Calculated properties

1. ZnS [P63/mmc, No. 194]: DFT (PBE) total energy with respect to the P63mc structure (form 1) 337.6 meV/atom
2. 21R-SiC: SevenNet-0 (machine-learned potential) total energy with respect to the P63mc structure (form 1) 0.24 meV/atom